We ran r²SCAN+rVV10 on MAX-phase Ti2AlN(10-10)/orthorhombic W2C(101) and found that its work of separation (WoS) is 3.56 J m⁻², its shortest nearest-neighbour distance across the interface is 1.97 Å and its work function difference (Ti2AlN minus W2C) is -0.27 eV.
We ran r²SCAN+rVV10 on Cr(110) on a Sr-terminated orthorhombic perovskite-type SrHfO3(101) substrate (remark: this method failed a lab check: a work of adhesion's change between two substrates) and found that its interfacial cleavage energy is 1.75 J m⁻², its adhesion work (no more than twice the surface energy of the metal) is 1.75 J m⁻² and its Young–Dupré contact angle is 116 °.
We ran r²SCAN+rVV10 on Pca21 HfO2(100) on Pmc21 ScAlN2(010) [wurtzite (10-10)] and found that its work of separation (WoS) is 2.10 J m⁻², its shortest nearest-neighbour distance across the interface is 2.06 Å and its dipole-induced potential shift at the interface is 1.90 eV.
We ran r²SCAN+rVV10 on Pbam PbZrO3(100) on P21/c As2S3(010) and found that its work of separation (WoS) is 0.48 J m⁻², its shortest nearest-neighbour distance across the interface is 1.81 Å and its dipole-induced potential shift at the interface is -0.98 eV.
When rhombohedral MgAl2Se4(0001)/tetragonal MgF2(110) is calculated with r²SCAN+rVV10, the work of separation (WoS) is 0.22 J m⁻², the shortest nearest-neighbour distance across the interface is 3.03 Å and the dipole-induced potential shift at the interface is 0.11 eV.
We ran r²SCAN+rVV10 on monoclinic Pt6Si5(001)/hexagonal SrTa4O11(11-20) (remark: this method failed a lab check: work of separation) and found that its work of separation (WoS) is 1.40 J m⁻².
When cubic SrMg(100)/rock-salt ThSe(100) is calculated with r²SCAN+rVV10, the work of separation (WoS) is 0.98 J m⁻², the shortest nearest-neighbour distance across the interface is 3.04 Å and the work function difference (SrMg minus ThSe) is 0.11 eV.
We ran r²SCAN+rVV10 on cubic Ir(111)/monoclinic B4C(010) (remark: this method failed a lab check: work of separation) and found that its work of separation (WoS) is 4.09 J m⁻².
We ran r²SCAN+rVV10 on A15 Nb3Au(110)/orthorhombic W2C(010) and found that its work of separation (WoS) is 5.70 J m⁻², its shortest nearest-neighbour distance across the interface is 2.16 Å and its work function difference (Nb3Au minus W2C) is -0.45 eV.
We ran r²SCAN+rVV10 on α-Pa(110)/orthorhombic ZrSi(010) and found that its work of separation (WoS) is 3.31 J m⁻², its shortest nearest-neighbour distance across the interface is 2.83 Å and its work function difference (Pa minus ZrSi) is -0.81 eV.
We ran r²SCAN+rVV10 on Fm-3m Ca(111) on P21/m Pt6Si5(001) and found that its work of separation (WoS) is 2.59 J m⁻², its shortest nearest-neighbour distance across the interface is 2.77 Å and its work function difference (Ca minus Pt6Si5) is -2.28 eV.
When rhombohedral GeTe(11-20)/hexagonal BaAgP(10-12) is calculated with r²SCAN+rVV10, the work of separation (WoS) is 1.13 J m⁻², the shortest nearest-neighbour distance across the interface is 2.38 Å and the dipole-induced potential shift at the interface is 1.47 eV.
We ran r²SCAN+rVV10 on Pnma Sb2Se3(100) on P4/nmm LaOF(100) and found that its work of separation (WoS) is 0.45 J m⁻², its shortest nearest-neighbour distance across the interface is 2.28 Å and its dipole-induced potential shift at the interface is 1.76 eV.
We ran r²SCAN+rVV10 on TiSi2(010) [Cmcm]/half-Heusler VFeSb(100) (remark: this method failed a lab check: work of separation) and found that its work of separation (WoS) is 3.48 J m⁻².
When orthorhombic V6Si5(010)/tetragonal Ba4Sb2O(001) is calculated with r²SCAN+rVV10 (remark: this method failed a lab check: work of separation), the work of separation (WoS) is 0.94 J m⁻².
When P-3m1 Sb2Te(0001) on R-3m Bi2Se3(0001) is calculated with r²SCAN+rVV10 (remark: this method failed a lab check: work of separation), the work of separation (WoS) is 0.39 J m⁻².